DFT results

When platinum at an interstitial site in 4H-SiC (net spin 1 μB at charge -1 and 0 μB at charge -2) is calculated with HISS (remark: such values missed their lab check), the reorganization energy in charge state -1, from the optimized geometry of charge state -2 is 0.62 eV, the Huang–Rhys S of the final charge state -1 after a vertical transition at the geometry of charge state -2 is 12, the effective phonon energy ħΩ in charge state -1, along the -1/-2 configuration coordinate is 46 meV, the reorganization energy in charge state -2, from the optimized geometry of charge state -1 is 0.56 eV, the Huang–Rhys S of the final charge state -2 after a vertical transition at the geometry of charge state -1 is 10 and the effective phonon energy ħΩ in charge state -2, along the -1/-2 configuration coordinate is 48 meV.
When nitrogen at an interstitial site in monoclinic HfO2 (net spin 0 μB at charge +3 and 1 μB at charge +2) is calculated with DD-r2SCAN (remark: such values missed their lab check), the reorganization energy in charge state +3, from the optimized geometry of charge state +2 is 1.33 eV, the Huang–Rhys S of the final charge state +3 after a vertical transition at the geometry of charge state +2 is 31, the effective phonon energy ħΩ in charge state +3, along the +3/+2 configuration coordinate is 37 meV, the reorganization energy in charge state +2, from the optimized geometry of charge state +3 is 1.47 eV, the Huang–Rhys S of the final charge state +2 after a vertical transition at the geometry of charge state +3 is 36 and the effective phonon energy ħΩ in charge state +2, along the +3/+2 configuration coordinate is 36 meV.
When a nitrogen interstitial in β-Si3N4 (net spin 0 μB at charge -1 and 1 μB at charge -2, in a metastable form at charge -1) is calculated with r2SCAN (remark: one charge is never the lowest (negative U); such values missed their lab check), the reorganization energy in charge state -1, from the optimized geometry of charge state -2 is 1.91 eV, the Huang–Rhys S of the final charge state -1 after a vertical transition at the geometry of charge state -2 is 26, the effective phonon energy ħΩ in charge state -1, along the -1/-2 configuration coordinate is 69 meV, the effective phonon energy ħΩ in charge state -2, along the -1/-2 configuration coordinate is 71 meV and the spectral width of the emission at T = 0 K (h⁺ capture, initial q = -2) is 0.67 eV.
When nitrogen incorporated on the oxygen sublattice paired with a vacancy on the oxygen sublattice in monoclinic InGaZnO4 in P2/m (with its cations ordered, on the O site with 2 Ga + 2 Zn neighbours at a mean 2.03 Å and the O site with 3 In + 1 Zn neighbours at a mean 2.12 Å, net spin 1 μB at charge +2 and 0 μB at charge +1, in a metastable form at charge +1) is calculated with r2SCAN (remark: the pair isn't bound at some charges; such values missed their lab check), the reorganization energy in charge state +2, from the optimized geometry of charge state +1 is 0.85 eV, the Huang–Rhys S of the final charge state +2 after a vertical transition at the geometry of charge state +1 is 33, the effective phonon energy ħΩ in charge state +2, along the +2/+1 configuration coordinate is 20 meV, the reorganization energy in charge state +1, from the optimized geometry of charge state +2 is 0.94 eV, the Huang–Rhys S of the final charge state +1 after a vertical transition at the geometry of charge state +2 is 34 and the effective phonon energy ħΩ in charge state +1, along the +2/+1 configuration coordinate is 22 meV.